WC run on W₂SnMoS₆Se₂, nanosheet finished: density of states N(E) averaged over approximately EF ± 0.4 eV = 0.383 states/eV per atom
PBEsol run on monoclinic NiCuAl₂ (space group P2/m), substitutional zinc impurity at the aluminum site (next to 6 Al, 2 Cu and 4 Ni), site fraction 1/16 finished: density of states N(E) averaged over approximately EF ± 0.4 eV = 0.365 states/eV per atom
AM05 run on Zr2N (space group P42/mnm), Nb substituting for Zr, 12.5% Nb finished: density of states N(E) averaged over approximately EF ± 0.4 eV = 0.466 states/eV per atom
PBEsol run on tetragonal Ge (space group I4₁/amd), with +1% equibiaxial strain applied parallel to (001) finished: density of states N(E) averaged over approximately EF ± 0.4 eV = 0.039 states/eV per atom
optB88-vdW run on Ti4CN3 (space group R-3m) finished: density of states N(E) averaged over approximately EF ± 0.4 eV = 0.378 states/eV per atom
LAK run on orthorhombic Co₅NiP₃ (space group Amm2) finished: density of states N(E) averaged over approximately EF ± 0.4 eV = 0.482 states/eV per atom, near-EF spin polarization = -13.75 %, largest single-site spin moment (m_max) = 1.372 Bohr magnetons
PBEsol run on hexagonal CoAl (space group P6₃/mmc), (101̄0) face, d_slab = 7.0 Å (remark: doubtful: the cells may differ in a second way, such as a distortion that only some of them made, so their differences needn't come from the stated change) finished: density of states N(E) averaged over approximately EF ± 0.4 eV = 0.939 states/eV per atom, near-EF spin polarization = -22.40 %, largest single-site spin moment (m_max) = 0.656 Bohr magnetons
LDA run on KBi2 (space group Fd-3m) (remark: doubtful: the k-mesh, or the interpolation on it, may be too coarse) finished: density of states N(E) averaged over approximately EF ± 0.4 eV = 0.267 states/eV per atom
WC run on tetragonal LiAlSi (space group P4/nmm), substitutional cadmium impurity at the aluminum site, x_Cd = 25% finished: density of states N(E) averaged over approximately EF ± 0.4 eV = 0.214 states/eV per atom
MS2 run on Y2Re4SiGeC2 (space group Amm2) finished: density of states N(E) averaged over approximately EF ± 0.4 eV = 0.526 states/eV per atom
PBEsol run on PtGa2 (space group I4/mmm), under -0.8% of biaxial strain in the (001) plane finished: density of states N(E) averaged over approximately EF ± 0.4 eV = 0.394 states/eV per atom
r2SCAN run on tetragonal NbW₄ (space group I4/mmm), neutral tungsten-site vacancy (next to 4 Nb and 4 W), supercell of 25 atoms finished: density of states N(E) averaged over approximately EF ± 0.4 eV = 0.501 states/eV per atom